Computed values

r2SCAN+rVV10 gives HF/InP(110) (2.0 molecules nm⁻² adsorbed on the clean surface) (surface area of 1.47 nm² per cell) (remark: a rebuilt layer, which a real surface needn't reach; from a provisional projection) an average F-In ICOHP for added F bonded to 2 In (at least one of them more than 0.6 Å above the F) of -3.16 eV and a mean ICOBI bond order of F–In bonds for an added F atom bound to 2 In with at least one of them over 0.6 Å higher than itself of 0.33. r2SCAN+rVV10 predicts that hydroxylated bixbyite In2O3(111), with 3.4 bridging OH per nm², after adsorbing 1.1 HF per nm² (1.78 nm² cell) (remark: a rebuilt layer, which a real surface needn't reach; from a provisional projection) has a F-In ICOHP (avg.), added F attached to 1 In of -4.40 eV and a mean ICOBI per F–In bond, added F with 1 In neighbors of 0.43.